{"compound": "Y3Zn2N4", "space_group": "R-3m, rhombohedral", "method": "r2SCAN meta-GGA", "rigidity modulus [GPa]": 105, "elastic modulus (E) [GPa]": 257}
{"compound": "CaSnN2", "space_group": "R-3m, rhombohedral", "method": "r2SCAN meta-GGA", "rigidity modulus [GPa]": 103, "elastic modulus (E) [GPa]": 255}
{"compound": "Mg4Se3S", "space_group": "R-3m, rhombohedral", "method": "r2SCAN+rVV10", "rigidity modulus [GPa]": 50, "elastic modulus (E) [GPa]": 122}
{"compound": "Pb3MgS4", "space_group": "P4/mmm, tetragonal", "method": "r2SCAN meta-GGA", "rigidity modulus [GPa]": 30, "elastic modulus (E) [GPa]": 77}
{"compound": "In4C6Te5", "space_group": "P-3m1", "method": "r2SCAN+rVV10", "rigidity modulus [GPa]": 22, "elastic modulus (E) [GPa]": 58}
{"compound": "Mg2TiN2", "space_group": "P-3m1, trigonal", "method": "r2SCAN+rVV10", "rigidity modulus [GPa]": 73, "elastic modulus (E) [GPa]": 185}
{"compound": "GaAl4Sb5", "space_group": "I-4, tetragonal", "method": "r2SCAN meta-GGA", "rigidity modulus [GPa]": 33, "elastic modulus (E) [GPa]": 82}
{"compound": "BiSb3", "space_group": "R-3m, rhombohedral", "method": "r2SCAN meta-GGA", "rigidity modulus [GPa]": 21, "elastic modulus (E) [GPa]": 51}